Computed values

Within PW6B95-D3(BJ)//ωB97X-D3(BJ), gaseous Ru(NH2)F4 is found to have an energy of the quartet relative to the doublet of 24.3 kJ/mol.